CsK<sub>3</sub>Pb<sub>4</sub>O<sub>6</sub> in R3, No. 146 by r²SCAN+rVV10 → cell volume per atom 22.3 Å^3/atom
InGaPAs in P3m1, -1.6% biaxial strain in the (10-10) plane by GFN1-xTB (tight binding) → total energy per atom referenced to zero strain 4.735 meV per atom, mean in-plane normal stress in the tension-positive convention -1.945 GPa
perovskite-type rubidium tantalate by HSE06 → calculated E<sub>g</sub> 3.40 eV
Nb<sub>2</sub>TiSnS<sub>8</sub> in P-1, No. 2, +3% uniaxial strain along [001], other dimensions held by r²SCAN+D3(BJ) (remark: without LO-TO splitting) → highest Γ-point phonon frequency 338 cm-1
Cs<sub>5</sub>AgCl<sub>4</sub> in I4/mmm, No. 139 by DSH → calculated min. direct gap 2.583 eV
VNiSi in P6<sub>3</sub>/mmc, No. 194 by r²SCAN → cell volume per atom 11.8 Å^3/atom
manganese aluminum (MnAl) in P4/mmm, No. 123, at 15 GPa by PBEsol → net magnetic moment μ 0.89 μB/atom
SrZnO2 in Pnma, at 8 GPa by r²SCAN → lowest zone-center optical phonon frequency (negative if imaginary) 35.42 cm-1